Computed values

| formula | case | theory | remark | ionization energy [eV] |
|---|---|---|---|---|
| Sn3SSe5 | two-dimensional (2D) nanosheet | DFT (r2SCAN) | doubtful | 6.3 |